YRh6As4 (P-6m2) / r2SCAN / average Bader volume per Y atom 14.4 Å^3 / average Bader volume per Rh atom 16.0 Å^3 / average Bader volume per As atom 15.2 Å^3
Ta3WMo4 (P4/mmm) / r2SCAN / unscreened plasma energy of the conduction electrons 7.28 eV / smallest principal Drude plasma energy ħω_p 6.71 eV / ħω of the lowest plasmon 15.17 eV / localized surface plasmon resonance quality factor −ε1/ε2 at 633 nm 0.17 / absorptance averaged over the solar spectrum in the opaque limit 35 % / visible light transmittance of a 10 nm film 23 %
Y₃Ag₄SnS₈ (R3̄m, no. 166) / r2SCAN / visible light transmittance of a 10 nm film 66 % / spectral width of the indefinite-permittivity range 0.16 eV / mean imaginary part of the interband dielectric function from 800 to 2500 nm 0.61
AuSn₂P (R3m, no. 160) / r2SCAN / imaginary part of the dielectric constant due to interband transitions at 3 eV 12 / imaginary part of the dielectric constant due to interband transitions at 5 eV 5.4
Ca(HSeO₃)₂·H₂O (P1̄, no. 2) / r2SCAN / stiffness coefficient c44 18.4 GPa / stiffness coefficient c55 10.6 GPa / stiffness coefficient c66 18.1 GPa / stiffness coefficient c14 -0.2 GPa / stiffness coefficient c15 1.7 GPa / stiffness coefficient c16 0.2 GPa
Ni₄Rh₄Cu (I4/mmm, no. 139) / r2SCAN / imaginary part of the dielectric constant due to interband transitions at 0.5 eV 104 / imaginary part of the dielectric constant due to interband transitions at 0.75 eV 90 / imaginary part of the dielectric constant due to interband transitions at 1 eV 78 / imaginary part of the dielectric constant due to interband transitions at 1.25 eV 58 / imaginary part of the dielectric constant due to interband transitions at 1.5 eV 46 / imaginary part of the dielectric constant due to interband transitions at 2 eV 28
Y₆Ge₂SiTe₃ (C2/m, no. 12) / r2SCAN+rVV10 / stiffness coefficient c46 -8.1 GPa
NiAlIrO₆ (P3̄1c, no. 163) / r2SCAN+U / NN Al–O separation 1.88 Å / NN Ir–O separation 1.90 Å / NN Ni–O separation 2.05 Å
C₅H₄ClNO₂ (P2₁/c, no. 14) / r2SCAN+rVV10 / electron effective mass at 7° from the normal to the bc plane 1.1 m_e / electron effective mass in a direction tilted 7 degrees from the c axis 1.4 m_e / electron effective mass along the b axis 8.7 m_e
La₂Ag₃Zn₄In (P4̄m2, no. 115) / r2SCAN / number of electrons in occupied 5d states per La atom 2.4 / occupied La 5d band centre relative to EF -1.95 eV / number of electrons in occupied 4f states per La atom 0.2 / occupied La 4f band centre relative to EF -1.40 eV / number of electrons in occupied 4d states per Ag atom 9.8 / occupied Ag 4d band centre relative to EF -5.17 eV
Hf₂MoNi (Fm3̄m, no. 225) / r2SCAN / plasma frequency ωp 3.62 eV / root mean square (RMS) electron velocity on the Fermi surface 4.27 ×10⁵ m/s / ρ0λ product 16.9 ×10⁻¹⁶ Ω m²
K₄P₃ (Cmcm, no. 63) / r2SCAN+rVV10 / CIELAB lightness L* 48 / a* 3 / yellowness (b*) -13 / CIE 1976 a,b chroma 14
Fr3YbF6 (R-3m) / HSE06 / calculated band gap 6.61 eV
Sc₃AsSe₂ (C2/m, no. 12) / r2SCAN / V/N 20.5 Å³ per atom
K₂HfH₆ (P6̄2m, no. 189) / HSE06 / calculated band gap 4.88 eV
La₇Pt₅ (C2/m, no. 12) / r2SCAN / wavelength of the reflectance dip 420 nm / reflectance R(λ_dip) 24 %